According to B2GP-PLYP-D3(BJ)//ωB97X-D3(BJ), gaseous MoCl5(NiPr2) (name: pentachloro(diisopropylamido)molybdenum) (remark: not checked against measurements; the ion is at best metastable) has an adiabatic IP (cation undergoes rearrangement) of 8.23 eV.
At the r2SCAN+rVV10 with HSE06 band edges level, nickel incorporated on the arsenic sublattice (Ni_{As}) in α-As2Se3 (4e site, 3-fold Se coordination, ⟨d⟩ = 2.42 Å) (remark: this method missed its lab check on levels) shows a zero-phonon line energy E_ZPL for capture of an electron by the defect with charge 0 of 1.27 eV, a reorganisation energy λ for electron capture by a centre of charge 0 of 0.19 eV, an average phonon energy for electron capture in charge state 0 of 21 meV, a Huang–Rhys factor S (lower bound, electron capture, q = 0) of 9.1, a classical energy barrier to non-radiative electron capture by the defect in charge state 0 of 1.55 eV and a spectral width of the emission at T = 300 K (e⁻ capture, initial q = 0) of 0.24 eV.
At the r2SCAN molecular dynamics level, the recoil ejection of O from the surface of bare bixbyite In2O3(111) (one run with a 7.885 eV kick on the outermost O, 3-fold O-In bonded to the surface, 50° from the outward normal at a random open azimuth, 1.78 nm² surface cell at 0 K) shows a potential energy change at 8.68 fs of 1.90 eV, a potential energy change at 19.33 fs of 4.00 eV, a potential energy change at 32.54 fs of 5.00 eV and a potential energy change at 52.5 fs of 5.57 eV.
According to r2SCAN ΔSCF, an O atom (neighbours Ga at 1.88 Å (which has 4 O), Ga at 1.88 Å (4 O), Zn at 2.04 Å (3 O); 3.13 Å from the defect) at an O vacancy with one H 2.4 Å away (charge -1; as H on metal; the missing O was bonded to 1 Ga and 3 Zn; the metals nearest to the vacant site are Zn at 1.6 Å, Ga at 1.8 Å, Zn at 2.0 Å, Zn at 2.5 Å and Zn at 3.5 Å) in amorphous Ga-Zn oxide (Ga:Zn = 1:2) (remark: not checked against measurements; a learned potential made the glass; metals trap two of the electrons, and in HSE06 such forms are almost never as stable as charge +1; without the cell's charged background, about 0.2 eV higher per unit of positive charge) has an O 1s BE shift vs. mean O BE of the defect-free film of -0.28 eV.